| Compound | Symmetry | Case | Functional | Remark | Result |
|---|---|---|---|---|---|
| wurtzite GaN | P63mc | interstitial W | r²SCAN | this charge state isn't settled | W–N nearest-neighbour bond length for charge +3 2.06 angstrom |
| monoclinic YAl$_{3}$N$_{4}$ | Cm | W substitutional on Y (WY), an ordered alloy | r²SCAN | - | W–N nearest-neighbour bond length for charge +3 1.85 angstrom; magnitude of the W displacement from its lattice site for defect charge +3 0.03 angstrom; W–N nearest-neighbour bond length for charge +2 1.89 angstrom; magnitude of the W displacement from its lattice site for defect charge +2 0.01 angstrom; W–N nearest-neighbour bond length for charge +1 1.96 angstrom; magnitude of the W displacement from its lattice site for defect charge +1 0.13 angstrom |
| monoclinic ordered Ga$_{0.125}$Al$_{0.875}$N | Cm | interstitial W (W$_{\mathrm{i}}$), an ordered alloy | DD-RSH-CAM | - | W–N nearest-neighbour bond length for charge +6 1.79 angstrom; W–N nearest-neighbour bond length for charge +5 1.82 angstrom; W–N nearest-neighbour bond length for charge +4 1.98 angstrom; W–N nearest-neighbour bond length for charge +3 2.10 angstrom; W–N nearest-neighbour bond length for charge +2 2.08 angstrom; W–N nearest-neighbour bond length for charge +1 2.21 angstrom |
| wurtzite AlN | - | interstitial W (W$_{\mathrm{i}}$) | r²SCAN | - | W–N nearest-neighbour bond length for charge +1 2.18 angstrom; W–N nearest-neighbour bond length for charge 0 2.21 angstrom |
| c-BN | - | interstitial W (W$_{\mathrm{i}}$) | HSE06 | - | W–N nearest-neighbour bond length for charge +3 1.84 angstrom; W–N nearest-neighbour bond length for charge +2 1.86 angstrom; W–B nearest-neighbour bond length for charge +1 1.89 angstrom; W–B nearest-neighbour bond length for charge 0 1.89 angstrom; W–B nearest-neighbour bond length for charge -2 1.88 angstrom |
| monoclinic ordered Sc$_{0.125}$Al$_{0.875}$N | Cm | interstitial W (W$_{\mathrm{i}}$), an ordered alloy | HSE06 | - | W–N nearest-neighbour bond length for charge 0 2.19 angstrom |
| hexagonal InN | - | W substitutional on In (WIn) | r²SCAN | - | W–N nearest-neighbour bond length for charge +3 1.89 angstrom; magnitude of the W displacement from its lattice site for defect charge +3 0.01 angstrom |
| orthorhombic Si$_{2}$ON$_{2}$ | Cmc2$_{1}$ | interstitial W (W$_{\mathrm{i}}$) | DD-RSH-CAM | - | W–N nearest-neighbour bond length for charge -3 2.23 angstrom; W–Si nearest-neighbour bond length for charge -4 2.33 angstrom |